DFT results

Rb$_2$Ni$_3$S$_4$ in Fmmm, No. 69
functional: vdW-DF-cx
remark: doubtful
directional harmonic mean hole mass ⟨1/m$_h$*⟩⁻¹: 2.093 mₑ

CaC2-type barium peroxide
functional: DFT (PBEsol)
directional harmonic mean hole mass ⟨1/m$_h$*⟩⁻¹: 2.678 mₑ

AlN in P63/mmc, at 1.5 GPa
functional: r2SCAN+rVV10
directional harmonic mean hole mass ⟨1/m$_h$*⟩⁻¹: 1.823 mₑ

Al$_3$PAs$_2$ in Imm2, No. 44, +2% uniaxial strain along [010], other dimensions held
functional: PBEsol+SOC
directional harmonic mean hole mass ⟨1/m$_h$*⟩⁻¹: 0.262 mₑ

Mg$_4$TiSiO$_8$ in P3m1, No. 156
functional: TPSS
directional harmonic mean hole mass ⟨1/m$_h$*⟩⁻¹: 2.971 mₑ

Si$_8$CGe$_7$ in C2, No. 5, +1.5% biaxial strain in the (001) plane, other dimensions held
functional: DFT (r2SCAN)
directional harmonic mean hole mass ⟨1/m$_h$*⟩⁻¹: 0.196 mₑ

BaPbS$_2$ in R-3m, No. 166, -3% uniaxial strain along [11-20]
functional: DFT (PBEsol)
remark: doubtful
directional harmonic mean hole mass ⟨1/m$_h$*⟩⁻¹: 0.346 mₑ

K$_4$CuAgP$_2$ in C2/m, No. 12, +1.5% biaxial strain in the (100) plane
functional: DFT (PBE)
directional harmonic mean hole mass ⟨1/m$_h$*⟩⁻¹: 1.881 mₑ

rock-salt CsF in Fm-3m, at 3 GPa
functional: DFT (LDA)
directional harmonic mean hole mass ⟨1/m$_h$*⟩⁻¹: 1.522 mₑ

zinc-blende cadmium selenide in F-43m, No. 216
functional: MS2
directional harmonic mean hole mass ⟨1/m$_h$*⟩⁻¹: 0.216 mₑ
measured: CdSe (P63mc): hole mass 0.6 m_e

CsKMnF$_6$ in F-43m, No. 216
functional: PBE+U
remark: doubtful
directional harmonic mean hole mass ⟨1/m$_h$*⟩⁻¹: 6.609 mₑ

Hf$_2$ZrTiO$_8$ in Pm, No. 6, +3% biaxial strain in the (010) plane
functional: DFT (PBEsol)
directional harmonic mean hole mass ⟨1/m$_h$*⟩⁻¹: 1.200 mₑ
average of the two in-plane principal stresses (tension taken as positive): 9.588 GPa

rutile hafnium oxide, +1% uniaxial strain along [110]
functional: DFT (PBE)
directional harmonic mean hole mass ⟨1/m$_h$*⟩⁻¹: 2.185 mₑ

Sc5AlN6 in Cm
functional: DFT (PBE)
directional harmonic mean hole mass ⟨1/m$_h$*⟩⁻¹: 0.371 mₑ

BaSnS$_2$ in P2$_1$/c, No. 14, -1% uniaxial strain along [010]
functional: DFT (r2SCAN)
directional harmonic mean hole mass ⟨1/m$_h$*⟩⁻¹: 0.518 mₑ
strain energy per atom: 0.403 meV per atom
longitudinal stress in uniaxial tension (+) or compression (−): -0.443 GPa

GeSnSi$_4$N$_8$ in P1, No. 1, -1.2% uniaxial strain along [100]
functional: DFT (PBEsol)
remark: doubtful
directional harmonic mean hole mass ⟨1/m$_h$*⟩⁻¹: 1.237 mₑ

TiSi6C7 in R3m, -0.75% biaxial strain in the (0001) plane
functional: DFT (PBEsol)
directional harmonic mean hole mass ⟨1/m$_h$*⟩⁻¹: 0.818 mₑ
strain energy per atom: 2.089 meV per atom
average of the two in-plane principal stresses (tension taken as positive): -4.148 GPa

BiScH$_6$ in Fm-3m, No. 225
functional: SCAN
directional harmonic mean hole mass ⟨1/m$_h$*⟩⁻¹: 0.483 mₑ

SnGe2O6 in C2, +2% biaxial strain in the (010) plane, other dimensions held
functional: DFT (PBE)
remark: doubtful
directional harmonic mean hole mass ⟨1/m$_h$*⟩⁻¹: 5.089 mₑ

KCu2NbSe4 in Ama2, at 2 GPa
functional: DFT (PBE)
remark: doubtful
directional harmonic mean hole mass ⟨1/m$_h$*⟩⁻¹: 0.981 mₑ

CdMnTe$_2$ in Cm, No. 8, +0.75% biaxial strain in the (001) plane
functional: DFT (PBE)
remark: doubtful
directional harmonic mean hole mass ⟨1/m$_h$*⟩⁻¹: 0.327 mₑ

Cd$_4$S$_3$Se in R3m, No. 160
functional: DFT (PBE)
directional harmonic mean hole mass ⟨1/m$_h$*⟩⁻¹: 0.314 mₑ

TiSnPt$_2$S$_8$ in C2/m, No. 12, +3.6% biaxial strain in the (001) plane, other dimensions held
functional: DFT (PBE)
directional harmonic mean hole mass ⟨1/m$_h$*⟩⁻¹: 0.796 mₑ
strain energy per atom: 16.37 meV per atom
average of the two in-plane principal stresses (tension taken as positive): 3.278 GPa

SrZrO$_3$ (strontium zirconate) in Imma, No. 74
functional: AM05
remark: doubtful
directional harmonic mean hole mass ⟨1/m$_h$*⟩⁻¹: 2.148 mₑ

B$_6$N$_5$P in R32, No. 155, at 2 GPa
functional: GFN1-xTB (tight binding)
directional harmonic mean hole mass ⟨1/m$_h$*⟩⁻¹: 0.690 mₑ

In2AlGaN4 in P3m1, +0.8% uniaxial strain along [11-20]
functional: DFT (PBEsol)
directional harmonic mean hole mass ⟨1/m$_h$*⟩⁻¹: 0.263 mₑ
strain energy per atom: 0.483 meV per atom
longitudinal stress in uniaxial tension (+) or compression (−): 1.567 GPa

AlIn$_3$O$_6$ in Cm, No. 8
functional: DFT (PBEsol)
directional harmonic mean hole mass ⟨1/m$_h$*⟩⁻¹: 1.546 mₑ

Ag$_2$InScO$_4$ in P-3m1, No. 164
functional: DFT (PBEsol)
remark: doubtful
directional harmonic mean hole mass ⟨1/m$_h$*⟩⁻¹: 0.699 mₑ

BaHI (barium hydride iodide) in P4/nmm, No. 129, +2.25% shear strain between [100] and [001]
functional: LDA (VWN)
directional harmonic mean hole mass ⟨1/m$_h$*⟩⁻¹: 0.651 mₑ

Al$_4$PAs$_3$ in Amm2, No. 38
functional: PBEsol+D3
directional harmonic mean hole mass ⟨1/m$_h$*⟩⁻¹: 0.254 mₑ

CuAuRe2O8 in I-4
functional: DFT (PBE)
remark: doubtful
directional harmonic mean hole mass ⟨1/m$_h$*⟩⁻¹: 2.763 mₑ

MgZn$_3$O$_4$ in Amm2, No. 38
functional: DFT (PBE)
directional harmonic mean hole mass ⟨1/m$_h$*⟩⁻¹: 0.616 mₑ